{"formula": "rutile SnO2", "sg": "P4_2/mnm", "case": "point defect Co_Sn, charge +1, spin 1, about C2v symmetry, nucleus: Sn with 6 O at 2.03 to 2.28 Å, 3.92 Å from the atom with the most spin, mean of 2 alike", "xc": "HSE06 hybrid DFT", "remark": "the ground state is unsure; the isotropic part lacks core polarization", "a_iso(¹¹⁹Sn) [MHz]": 36.2, "anisotropic part (A∥ − a)/2 of the ¹¹⁹Sn hyperfine interaction [MHz]": 2.41}
{"formula": "monoclinic HfO2", "case": "Sn_Hf–F_O complex, charge 0, spin 1/2, on the O site with 3 Hf at a mean 2.08 Å, about C1 symmetry, nucleus: Sn with 5 O at 2.05 to 2.32 Å and 1 F at 2.34 Å, part of the defect and with the most spin", "xc": "PBEsol on HSE06 geometries", "remark": "this charge is never the stable one; the isotropic part lacks core polarization", "a_iso(¹¹⁹Sn) [MHz]": -22869, "anisotropic part (A∥ − a)/2 of the ¹¹⁹Sn hyperfine interaction [MHz]": -74.0}
{"formula": "hexagonal GaN", "case": "H_i–Sn_Ga complex, charge +1, spin 1/2, about Cs symmetry, nucleus: Sn with 3 N at 2.07 to 2.08 Å, part of the defect and with the most spin", "xc": "r2SCAN on HSE06 geometries", "remark": "this charge is never the stable one; the isotropic part lacks core polarization", "a_iso(¹¹⁹Sn) [MHz]": -11559, "anisotropic part (A∥ − a)/2 of the ¹¹⁹Sn hyperfine interaction [MHz]": -285}
{"formula": "α-quartz SiO2", "case": "Cu_i–Sn_Si complex, charge +2, spin 1/2, about C1 symmetry, nucleus: Sn with 4 O at 1.86 to 2.00 Å, part of the defect, 2.98 Å from the atom with the most spin", "xc": "DD-PBE0 on HSE06 geometries", "remark": "the isotropic part lacks core polarization", "a_iso(¹¹⁹Sn) [MHz]": 26.1, "anisotropic part (A∥ − a)/2 of the ¹¹⁹Sn hyperfine interaction [MHz]": -1.13}